Relaxed structures from a DFT study of Ge on P's site at the In core of the 90° Shockley partial in InP (F-43m)

They can include metastable forms and reference structures, such as a clean host or a free molecule. Learned potentials proposed many of the starting structures, and made any amorphous part.

The defect in the dipole's cell (GeIn288P287, net moment 1 μB), relaxed in r2SCAN:
576
Lattice="20.4103 -20.5032 0.021 22.9027 20.5032 -0.0398 0 0 16.707" pbc="T T T"
P 21.237 -17.523 0.025
In 23.628 -16.655 0.029
P 16.28 -14.11 0.025
P 23.511 -14.098 0.015
In 18.695 -13.25 0.022
P 11.416 -10.69 0.034
P 18.672 -10.687 0.011
In 13.845 -9.832 0.011
In 21.084 -9.828 0.006
In 30.685 -6.443 0.009
In 8.998 -6.336 0.026
P 37.678 -3.896 0.018
P 8.977 -3.758 0.03
In 3.996 -2.981 0.025
In 1.154 0.428 0.022
P 36.876 2.925 0.009
In 39.287 3.831 -0.005
P 31.877 6.349 0.038
P 17.386 6.388 -0.01
P 24.586 6.422 -0.014
In 34.307 7.226 0.008
In 19.786 7.256 -0.015
In 27.014 7.269 -0.005
P 12.653 9.813 -0.021
P 19.824 9.813 -0.003
P 27.06 9.834 -0.004
In 15.047 10.651 0.022
In 22.224 10.684 -0.012
In 29.484 10.696 0.013
P 22.19 13.244 -0.012
P 29.48 13.27 -0.004
In 17.385 14.063 0.001
In 24.596 14.102 -0.014
P 24.485 16.66 -0.024
In 19.632 17.504 -0.014
P 3.594 -0.439 0.092
In 8.424 0.542 0.065
In 31.871 3.767 0.099
P 15.005 13.193 0.075
In 33.116 -3.058 0.227
P 33.821 -0.646 0.763
P 35.984 -0.534 1.902
P 12.778 -3.821 2.012
P 29.995 -0.496 1.992
P 15.615 -0.411 1.966
P 22.911 -0.428 2.038
In 18.072 0.421 2.024
In 25.362 0.446 1.971
P 25.687 2.992 2.046
In 9.057 7.323 2.04
P 17.632 -17.52 2.112
In 20.037 -16.658 2.113
P 19.915 -14.102 2.105
P 27.082 -14.03 2.079
In 15.027 -13.293 2.115
In 22.316 -13.242 2.102
P 15.037 -10.712 2.107
P 22.283 -10.686 2.091
P 29.448 -10.647 2.075
In 31.863 -9.874 2.081
In 10.211 -9.789 2.124
In 17.459 -9.84 2.102
In 24.677 -9.814 2.089
P 17.516 -7.27 2.098
P 24.712 -7.261 2.079
P 31.851 -7.343 2.079
P 10.232 -7.201 2.118
In 12.686 -6.384 2.069
In 19.94 -6.412 2.087
In 27.111 -6.412 2.075
P 20.089 -3.85 2.082
P 27.209 -3.858 2.062
P 5.273 -3.8 2.119
In 15.248 -2.96 2.055
In 22.512 -2.97 2.064
In 29.608 -3.036 2.071
In 36.512 -3.025 2.116
In 7.705 -2.909 2.132
In 4.872 0.443 2.132
In 40.88 0.433 2.068
In 11.407 0.681 2.051
P 4.413 2.98 2.089
P 18.433 2.966 2.058
P 11.343 3.19 2.104
In 35.56 3.682 2.109
In 20.845 3.846 2.056
In 28.152 3.814 2.056
In 6.756 3.936 2.072
In 13.773 3.926 2.075
P 35.506 6.292 2.085
P 20.976 6.403 2.072
P 28.232 6.385 2.074
P 13.822 6.461 2.076
In 30.671 7.223 2.131
In 16.229 7.263 2.082
In 23.383 7.278 2.073
P 16.24 9.807 2.103
P 23.432 9.838 2.078
P 30.7 9.808 2.101
In 18.631 10.671 2.084
In 25.847 10.7 2.08
P 18.586 13.222 2.088
P 25.83 13.265 2.077
In 20.975 14.089 2.077
In 28.249 14.135 2.083
P 20.854 16.641 2.065
In 23.241 17.508 2.061
P 22.887 20.055 2.059
In 34.229 -6.492 2.206
P 7.379 -0.345 2.232
P 33.034 2.863 2.232
P 34.167 -3.963 2.347
In 32.337 0.379 2.553
In 28.805 0.43 4.028
In 37.229 0.409 3.996
P 30.646 -4.057 4.141
In 11.613 -2.977 4.13
In 26.081 -2.978 4.147
P 12.307 -0.484 4.088
P 19.236 -0.424 4.144
P 26.415 -0.433 4.115
P 39.705 -0.44 4.144
In 21.698 0.438 4.121
P 14.905 2.985 4.142
P 22.042 2.985 4.136
In 24.472 3.853 4.132
P 21.239 -17.525 4.199
In 23.632 -16.66 4.2
P 16.287 -14.114 4.197
P 23.509 -14.105 4.189
In 18.7 -13.253 4.191
In 25.894 -13.231 4.188
P 11.418 -10.699 4.205
P 18.68 -10.693 4.183
P 25.852 -10.683 4.177
In 13.839 -9.812 4.193
In 21.089 -9.832 4.179
In 28.245 -9.846 4.167
P 21.138 -7.273 4.169
P 28.247 -7.309 4.164
P 13.875 -7.232 4.186
In 30.663 -6.575 4.17
In 16.311 -6.378 4.178
In 23.54 -6.397 4.165
In 9.029 -6.272 4.209
P 37.717 -3.881 4.191
P 16.427 -3.805 4.175
P 23.676 -3.842 4.153
P 9.054 -3.66 4.222
In 3.967 -2.987 4.194
In 18.888 -2.972 4.161
P 3.605 -0.439 4.17
In 1.181 0.43 4.161
In 14.699 0.427 4.18
P 29.344 2.947 4.17
P 36.876 2.959 4.185
P 7.854 3.126 4.185
In 17.301 3.844 4.159
In 39.298 3.828 4.158
In 10.203 4.048 4.222
P 31.874 6.332 4.24
P 17.395 6.398 4.171
P 24.595 6.416 4.151
P 10.236 6.564 4.152
In 34.308 7.214 4.173
In 12.653 7.311 4.167
In 19.794 7.26 4.163
In 27.02 7.273 4.156
P 12.645 9.845 4.165
P 19.825 9.814 4.169
P 27.072 9.843 4.164
In 15.054 10.639 4.197
In 22.223 10.683 4.167
In 29.496 10.718 4.179
P 15.032 13.174 4.243
P 22.184 13.239 4.165
P 29.507 13.301 4.17
In 17.399 14.074 4.18
In 24.588 14.096 4.163
P 24.465 16.652 4.153
In 19.668 17.525 4.154
In 31.855 3.745 4.315
In 32.941 -3.11 4.434
In 8.376 0.617 4.431
P 32.261 -0.622 5.072
In 10.816 0.618 5.806
P 30.184 -0.624 5.918
P 36.19 -0.479 6.146
P 27.194 -3.877 6.244
P 20.096 -3.847 6.236
In 29.595 -3.113 6.215
In 22.515 -2.969 6.239
P 22.885 -0.425 6.21
In 40.917 0.432 6.21
In 25.302 0.467 6.213
P 18.47 2.976 6.243
P 25.661 3.008 6.232
P 11.417 3.073 6.216
In 20.876 3.847 6.234
In 13.809 3.889 6.246
In 28.111 3.854 6.225
P 13.829 6.436 6.237
P 20.988 6.406 6.247
In 23.395 7.27 6.242
P 20.862 16.649 6.247
In 23.25 17.518 6.247
P 22.942 20.071 6.234
P 17.622 -17.525 6.291
In 20.03 -16.664 6.288
P 19.91 -14.106 6.282
P 27.073 -14.047 6.292
In 15.076 -13.248 6.286
In 22.312 -13.248 6.278
P 15.06 -10.682 6.276
P 22.28 -10.689 6.269
P 29.443 -10.634 6.267
In 31.857 -9.854 6.279
In 10.215 -9.79 6.291
In 17.48 -9.825 6.269
In 24.673 -9.814 6.261
P 17.531 -7.262 6.252
P 24.707 -7.262 6.255
P 31.852 -7.318 6.283
P 10.232 -7.201 6.294
In 34.246 -6.503 6.348
In 19.951 -6.405 6.253
In 27.108 -6.427 6.253
In 12.674 -6.338 6.284
P 5.21 -3.851 6.282
P 12.745 -3.75 6.301
In 36.528 -3.025 6.269
In 7.615 -2.934 6.291
In 15.245 -2.931 6.29
P 7.005 -0.437 6.335
In 4.635 0.427 6.321
In 18.103 0.431 6.282
P 4.37 2.983 6.285
In 35.654 3.834 6.288
In 6.727 3.908 6.296
P 28.219 6.414 6.254
P 35.556 6.396 6.269
In 9.042 7.333 6.254
In 16.228 7.265 6.263
In 30.658 7.251 6.3
P 16.242 9.81 6.284
P 23.429 9.829 6.253
P 30.696 9.827 6.273
In 18.636 10.665 6.258
In 25.842 10.679 6.253
P 18.598 13.214 6.258
P 25.806 13.239 6.251
In 20.983 14.095 6.256
In 28.22 14.096 6.253
P 34.203 -3.962 6.447
P 15.647 -0.387 6.381
P 33.227 2.93 6.417
In 33.882 0.448 6.767
P 10.526 -0.468 8.104
In 29.101 0.44 8.146
P 26.6 -0.415 8.226
In 37.385 0.394 8.201
In 28.265 -9.779 8.348
P 13.9 -7.255 8.343
P 21.138 -7.262 8.346
P 28.301 -7.232 8.346
In 16.336 -6.412 8.346
In 23.543 -6.387 8.342
P 16.483 -3.856 8.33
P 30.79 -3.851 8.34
P 23.687 -3.826 8.328
In 18.924 -2.992 8.334
In 11.275 -2.936 8.287
In 26.093 -2.945 8.32
P 19.349 -0.456 8.312
P 39.787 -0.449 8.32
In 21.748 0.447 8.306
P 7.924 2.99 8.346
P 22.055 2.995 8.327
P 29.376 2.98 8.291
P 15 3.112 8.334
In 39.305 3.835 8.349
In 10.275 3.925 8.314
In 17.374 3.913 8.336
In 24.475 3.87 8.325
P 24.588 6.424 8.339
P 10.244 6.469 8.313
P 17.437 6.453 8.347
In 12.648 7.272 8.325
In 19.829 7.295 8.339
In 27.013 7.264 8.347
P 12.648 9.809 8.331
P 27.049 9.825 8.349
In 22.238 10.696 8.344
P 29.441 13.237 8.35
P 22.19 13.251 8.347
In 17.401 14.042 8.346
In 24.595 14.1 8.345
P 24.472 16.655 8.34
In 19.656 17.497 8.338
P 21.221 -17.526 8.386
In 23.605 -16.651 8.388
P 16.287 -14.11 8.378
P 23.507 -14.093 8.372
In 18.703 -13.25 8.373
In 25.881 -13.181 8.361
P 11.415 -10.682 8.387
P 18.679 -10.687 8.361
P 25.869 -10.634 8.353
In 13.843 -9.826 8.365
In 21.089 -9.824 8.357
In 8.952 -6.387 8.383
In 30.709 -6.413 8.36
P 37.705 -3.917 8.354
P 8.856 -3.828 8.387
In 3.977 -2.988 8.385
In 1.155 0.427 8.404
In 8.151 0.414 8.433
P 36.889 2.929 8.365
In 31.866 3.769 8.444
P 31.876 6.352 8.387
In 34.303 7.236 8.357
P 19.839 9.843 8.35
In 15.045 10.646 8.373
In 29.471 10.673 8.364
P 15.012 13.19 8.423
P 3.576 -0.446 8.457
In 14.525 0.601 8.505
In 33.201 -3.076 8.609
P 33.947 -0.609 9.225
In 12.052 0.61 9.801
P 36.003 -0.621 10.119
P 12.761 -3.74 10.297
P 30.014 -0.487 10.314
In 25.366 0.454 10.323
P 27.075 -14.046 10.429
P 22.283 -10.682 10.446
P 29.44 -10.645 10.425
In 31.857 -9.878 10.43
In 17.464 -9.844 10.45
In 24.677 -9.806 10.443
P 17.524 -7.276 10.442
P 24.715 -7.252 10.431
P 31.847 -7.346 10.431
In 19.944 -6.411 10.436
In 27.113 -6.399 10.429
In 12.678 -6.322 10.394
P 20.098 -3.849 10.429
P 27.216 -3.844 10.409
In 22.517 -2.963 10.414
In 29.618 -3.029 10.419
In 15.281 -2.943 10.395
P 15.9 -0.451 10.404
P 22.922 -0.42 10.39
In 18.267 0.427 10.425
In 40.878 0.437 10.442
P 4.386 2.976 10.446
P 11.419 3.05 10.383
P 18.496 2.984 10.421
P 25.688 3 10.404
In 35.543 3.701 10.443
In 28.151 3.822 10.411
In 6.736 3.912 10.398
In 20.889 3.862 10.423
In 13.78 3.954 10.394
P 35.503 6.302 10.433
P 20.997 6.418 10.429
P 28.232 6.391 10.429
P 13.838 6.485 10.426
In 9.045 7.325 10.379
In 16.243 7.278 10.434
In 23.4 7.284 10.432
P 23.435 9.841 10.436
In 18.638 10.677 10.442
In 25.848 10.695 10.439
P 18.59 13.227 10.449
P 25.818 13.256 10.437
In 20.979 14.093 10.438
In 28.235 14.117 10.444
P 20.853 16.647 10.433
In 23.242 17.511 10.429
P 22.888 20.06 10.45
P 17.635 -17.518 10.473
In 20.041 -16.655 10.478
P 19.914 -14.1 10.463
In 15.029 -13.294 10.464
In 22.315 -13.24 10.46
P 15.042 -10.716 10.452
In 10.215 -9.78 10.48
P 10.237 -7.192 10.466
P 5.237 -3.825 10.482
In 36.522 -3.132 10.459
In 7.658 -2.932 10.517
In 4.794 0.434 10.529
In 30.67 7.231 10.481
P 16.247 9.82 10.456
P 30.703 9.814 10.453
In 34.232 -6.53 10.56
P 33.022 2.88 10.585
P 34.17 -3.998 10.734
P 7.239 -0.392 10.651
In 32.33 0.407 10.942
P 12.332 -0.43 12.157
P 39.577 -0.44 12.449
In 28.81 0.427 12.363
In 37.082 0.412 12.399
In 10.232 4.006 12.441
P 16.275 -14.121 12.55
P 23.508 -14.106 12.548
In 18.692 -13.258 12.548
In 25.893 -13.232 12.532
P 18.675 -10.697 12.538
P 25.848 -10.684 12.528
In 13.838 -9.808 12.529
In 21.084 -9.834 12.533
In 28.242 -9.849 12.52
P 21.134 -7.274 12.523
P 28.241 -7.312 12.517
P 13.877 -7.229 12.495
In 30.658 -6.584 12.526
In 16.318 -6.394 12.523
In 23.536 -6.395 12.517
P 30.633 -4.065 12.491
P 16.447 -3.83 12.51
P 23.672 -3.839 12.504
In 18.903 -2.978 12.511
In 26.077 -2.974 12.495
In 11.66 -2.899 12.458
P 26.416 -0.428 12.465
In 14.719 0.391 12.474
In 21.768 0.44 12.511
P 29.341 2.946 12.521
P 14.911 2.97 12.462
P 22.058 2.991 12.513
P 36.849 2.96 12.518
P 7.867 3.114 12.502
In 17.296 3.839 12.494
In 39.288 3.821 12.509
In 24.484 3.859 12.5
P 17.402 6.396 12.52
P 24.602 6.421 12.514
P 10.243 6.534 12.463
In 34.305 7.217 12.529
In 12.649 7.315 12.504
In 19.797 7.262 12.515
In 27.027 7.276 12.517
P 12.642 9.847 12.515
P 19.827 9.817 12.527
P 27.078 9.846 12.522
In 22.225 10.685 12.524
In 29.502 10.724 12.534
P 22.184 13.242 12.527
P 29.519 13.307 12.524
In 17.396 14.061 12.544
In 24.589 14.098 12.524
P 24.466 16.655 12.52
In 19.641 17.525 12.509
P 21.243 -17.526 12.564
In 23.635 -16.661 12.564
P 11.419 -10.697 12.559
In 9.042 -6.256 12.558
P 37.699 -3.89 12.572
P 9.089 -3.645 12.564
In 3.969 -2.989 12.566
P 3.612 -0.438 12.608
P 19.337 -0.44 12.558
In 1.182 0.428 12.563
P 31.868 6.348 12.592
In 15.054 10.628 12.553
P 15.03 13.161 12.605
In 8.384 0.604 12.738
In 31.842 3.767 12.67
In 32.923 -3.121 12.807
P 32.223 -0.633 13.394
In 10.898 0.683 13.916
P 30.157 -0.642 14.26
P 36.097 -0.482 14.541
In 40.821 0.424 14.548
P 11.399 3.131 14.503
In 13.787 3.908 14.53
P 17.609 -17.525 14.641
In 20.024 -16.669 14.645
P 19.902 -14.111 14.639
P 27.084 -14.039 14.635
In 22.305 -13.252 14.634
In 15.068 -13.248 14.639
P 15.053 -10.68 14.62
P 22.272 -10.693 14.624
P 29.446 -10.653 14.611
In 31.855 -9.863 14.632
In 10.216 -9.788 14.648
In 17.474 -9.829 14.624
In 24.667 -9.822 14.613
P 17.526 -7.267 14.61
P 24.697 -7.27 14.608
P 31.842 -7.33 14.638
P 10.241 -7.199 14.641
In 12.691 -6.365 14.605
In 19.947 -6.411 14.61
In 27.098 -6.439 14.607
P 20.095 -3.853 14.597
P 27.17 -3.888 14.593
P 5.257 -3.829 14.64
P 12.777 -3.8 14.6
In 29.569 -3.134 14.565
In 15.252 -2.98 14.615
In 22.517 -2.974 14.598
In 36.488 -3.022 14.644
P 22.912 -0.432 14.607
In 18.099 0.423 14.629
In 25.327 0.462 14.587
P 4.407 2.982 14.637
P 18.435 2.969 14.599
P 25.668 3.005 14.597
In 20.851 3.842 14.596
In 28.117 3.849 14.588
In 35.63 3.819 14.648
In 6.757 3.923 14.608
P 13.833 6.45 14.577
P 20.979 6.401 14.604
P 28.223 6.411 14.613
P 35.552 6.385 14.619
In 9.062 7.312 14.574
In 16.231 7.265 14.607
In 23.389 7.269 14.6
P 16.244 9.808 14.642
P 23.433 9.83 14.609
P 30.698 9.832 14.63
In 18.635 10.668 14.616
In 25.848 10.686 14.609
P 18.592 13.217 14.627
P 25.824 13.249 14.607
In 20.975 14.102 14.611
In 28.242 14.113 14.608
P 20.845 16.659 14.601
In 23.236 17.522 14.604
P 22.869 20.071 14.586
In 34.234 -6.516 14.704
In 7.682 -2.934 14.651
P 15.639 -0.433 14.682
In 4.747 0.434 14.72
In 30.659 7.255 14.662
P 34.174 -3.984 14.809
P 7.166 -0.415 14.771
P 33.201 2.94 14.756
In 33.745 0.441 15.142
Ge 11.46 -0.325 16.365
In 29.123 0.427 16.512
P 26.619 -0.427 16.594
In 37.31 0.368 16.634
In 14.25 0.507 16.639
P 29.384 2.97 16.649
In 10.29 3.97 16.621
In 25.885 -13.19 16.708
P 25.863 -10.645 16.703
In 28.264 -9.807 16.696
P 13.896 -7.263 16.693
P 21.132 -7.267 16.704
P 28.283 -7.263 16.697
In 16.33 -6.414 16.705
In 23.539 -6.396 16.699
P 16.469 -3.855 16.695
P 30.734 -3.895 16.69
P 23.684 -3.836 16.688
In 18.912 -3.002 16.69
In 26.091 -2.954 16.68
In 11.462 -2.931 16.67
P 19.296 -0.459 16.688
P 39.735 -0.448 16.674
In 21.714 0.439 16.676
P 14.836 3.015 16.667
P 22.038 2.987 16.682
P 7.942 3.057 16.697
In 17.261 3.83 16.683
In 24.464 3.866 16.681
P 10.258 6.5 16.663
In 12.665 7.279 16.673
